Calculated properties

Compound  Symmetry  Functional  Magnetization M [Bohr magnetons per atom]
Y3Fe4Rh2Si6  I4/mmm  DFT-r2SCAN  0.67